DFT results

| crystal | symmetry | method | result |
|---|---|---|---|
| cubic Ar2 F6 K1 Ru1 | Fm3̄m, No. 225 | r²SCAN | E_form -1.90 eV atom⁻¹ |
| Al2V3Mo7O18 | P1 | r²SCAN+U | calculated density 5.91 g/cm3; decomposition energy (negative if stable) 28 meV atom⁻¹ |